First-principles data

## second transition state in the aqueous cleavage of the Ge-O bond of Ge(OH)3-OH by acid hydrolysis with H3O⁺, 3 further explicit waters, etchant at 1 mol/L, associative path; at this point: Ge-O breaks and H transfer
B3LYP-D4/C-PCM results
Ge-O distance (bond to the leaving group): 2.172 Å
magnitude of the imaginary frequency: 429 cm-1

## pristine β-Si3N4(0001), C atom (in C5HF6O2; bonded to H and 2 C, and to Si of the surface) of reacted hexafluoroacetylacetone (enol) (split into C5HF6O2 (on N and Si) and H (on N)), surface coverage 0.67 nm⁻²
HSE06 ΔSCF on r2SCAN+rVV10 geometries results
remark: its lab check passed, but had no case like this; the surface is metastable, as it has a lower form; other products may be lower
core-level C 1s binding energy (from the vacuum level of the adsorbate-free surface, calibrated to one measured line): 290.30 eV

## gaseous TiCl2I, name: dichloroiodotitanium
binary-encounter-Bethe (BEB) theory on G0W0 levels//ωB97X-D3(BJ) results
remark: not checked against measurements
electron-impact ionization rate coefficient (Maxwellian electrons, kT = 2 eV): 4.7e-16 m³/s
electron-impact ionization rate coefficient (Maxwellian electrons, kT = 3 eV): 4e-15 m³/s
electron-impact ionization rate coefficient (Maxwellian electrons, kT = 5 eV): 2.5e-14 m³/s
electron-impact ionization rate coefficient (Maxwellian electrons, kT = 10 eV): 1.2e-13 m³/s

## alpha-cristobalite SiO2 (101) surface carrying 4.9 × 10¹⁴ single silanols/cm², band of the Si-O stretch of OH bonded to Si (mixed with the bend of OH bonded to Si; motion of the slab's own bonds; 5 modes per cell) at the reacting site before the step O-H* + Hf(NEt2)4 → O-Hf(NEt2)3* + HNEt2, 1.6 nm² per periodic cell
r2SCAN+rVV10 results
remark: such values missed their lab check in r2SCAN+rVV10
harmonic wavenumber (intensity-weighted mean): 915 cm-1
harmonic wavenumber with D in place of H: 873 cm-1

## ruthenium metal (space group P6_3/mmc, #194), Mg_Ru-C_i pair, separated by 2.11 Å, 4 host atoms adjacent to both, 5 Ru around C, 96-site supercell
DFT (r2SCAN) results
change in the relaxation volume on pairing: -0.8 Å³
largest displacement of a host atom: 0.13 Å
Bader charge of Mg: 1.55 e
shortest Mg-Ru distance: 2.59 Å
displacement of Mg off the lattice site: 0.14 Å
Bader charge of C: -0.95 e

## bare molybdenum (110) substrate, band of the In-C stretch of CH3 bonded to In (one mode per cell) at the reacting site after the step InMe3 → InMe2* + Me*, 1.1 nm² per periodic cell
rev-vdW-DF2 results
remark: such values missed their lab check in r2SCAN+rVV10; the product may have lower forms
harmonic wavenumber: 471 cm-1

## α-Al2O3 (space group R-3c), Hf on Al's site next to Hf on Al's site, charge -1, spin 1/2, about Ci symmetry, nucleus: Al with 6 O at 1.83 to 1.99 Å, 3.23 Å from the atom with the most spin, mean of 2 alike
DD-PBE0 on HSE06 geometries results
remark: the isotropic part lacks core polarization
isotropic ²⁷Al hyperfine coupling a: 18.8 MHz
axial ²⁷Al hyperfine coupling b (A∥ = a + 2b): 0.41 MHz

## surface reaction (CH3)2NNH2* → CH3N(CH2)NH2* + H* on the (111) face of rhodium at an initial methylcyclopentadienyl (MeCp) coverage of 1.9 nm⁻², slab cell with a surface area of 1.57 nm²
harmonic transition-state theory on rev-vdW-DF2 results
remark: this method missed its lab check on clean surfaces' barriers; may be too fast, as any rise to the separated fragments isn't counted
log10 of the forward rate constant in s⁻¹ (200 °C): 6.6
log10 of the forward rate constant in s⁻¹ (300 °C): 7.7
log10 of the forward rate constant in s⁻¹ (400 °C): 8.4

## Ga2O3 (amorphous), O atom (of a hydroxyl; neighbours Ga at 2.05 Å (which has 6 O), Ga at 2.12 Å (5 O), Ga at 2.19 Å (5 O); H at 0.979 Å; 0.98 Å from the defect) at interstitial H (charge +1; as a hydroxyl; nearest metals Ga at 2.5 Å, Ga at 2.5 Å, Ga at 2.6 Å, Ga at 2.8 Å and Ga at 2.8 Å)
LAK on r2SCAN geometries results
remark: such values missed their lab check; a learned potential made the glass
quadrupole coupling C_Q of ¹⁷O: -5.47 MHz
field-gradient asymmetry η: 0.20

## hafnium orthosilicate (space group I4_1/amd, #141), Ge atom occupying a Hf lattice site, spin state with total moment 1 μB for defect charge -1 and 0 μB for defect charge -2
DD-r2SCAN results
remark: one charge is never the lowest (negative U); such values missed their lab check
vertical emission energy if radiative (electron capture at charge -1): 2.16 eV
vertical photoionization energy (electron release from charge -2): 5.33 eV
vertical emission energy if radiative (hole capture at charge -2): 3.25 eV
vertical photoionization energy (hole release from charge -1): 6.42 eV

## magnesia (space group Fm-3m, #225), Ge atom occupying a Mg lattice site, spin state with total moment 0 μB for defect charge +2 and 1 μB for defect charge +1
DFT (r2SCAN) results
remark: one charge is never the lowest (negative U); such barriers missed their lab check, and real ones can be far lower
classical capture barrier from the configuration-coordinate curves (hole capture at charge +1): 0.43 eV

## the gas-phase protolysis TaHF4 + H2 → TaH2F3 + HF
r2SCAN-D4//ωB97X-D3(BJ) results
remark: the same calculation in ωB97M-V missed its lab check on transition metals' reaction enthalpies
reaction enthalpy at 298 K: 188.4 kJ/mol